{"compound": "Na2BaMgPNO8", "space_group": "P3", "system": "+3.6% uniaxial strain along [11-20]", "method": "GLLB-SC", "effective mass of electrons [m_0]": 0.85}